First-principles data

compound, symmetry, system, method, result
intermetallic Rh3Pt3Au2Zn4, I4/mmm, -1.6% axial strain in the [001] direction, SevenNet-0 (machine-learned potential), "energy relative to the unstrained cell 0.253 meV/atom; uniaxial stress, positive in tension -0.341 GPa"
CsKRb2Mg4P4, I4mm, "(100) biaxial strain, ε∥ = +2%, ε⊥ = 0", r2SCAN, "energy relative to the unstrained cell 4.261 meV/atom; mean in-plane stress, positive in tension 1.176 GPa"
Ga4Se3S5, P1, -2.4% biaxial strain in the (001) plane, r2SCAN, "energy relative to the unstrained cell 4.818 meV/atom; mean in-plane stress, positive in tension -1.337 GPa"
francium yttrium selenide (FrYSe2), R-3m, +0.8% axial strain in the [11-20] direction, r2SCAN+SOC, "energy relative to the unstrained cell 0.364 meV/atom; uniaxial stress, positive in tension 0.433 GPa"
indium telluride (InTe), R3m, "biaxial ε∥ = -3%, (0001) plane", LDA, "energy relative to the unstrained cell 13.66 meV/atom; mean in-plane stress, positive in tension -2.234 GPa"
rock-salt BaO, Fm-3m, +1.2% biaxial strain in the (001) plane, rigid-ion Morse (force field), "energy relative to the unstrained cell 2.681 meV/atom; mean in-plane stress, positive in tension 1.663 GPa"
CdZnSeTe, Pmm2, "biaxial ε∥ = +2%, (001) plane", r2SCAN, "energy relative to the unstrained cell 3.431 meV/atom; mean in-plane stress, positive in tension 1.019 GPa"
calcium magnesium selenide (CaMgSe2), P4/mmm, "biaxial ε∥ = -1%, (100) plane", PET-OMAD-S+D3(BJ) (machine-learned potential), "energy relative to the unstrained cell 1.781 meV/atom; mean in-plane stress, positive in tension -1.323 GPa"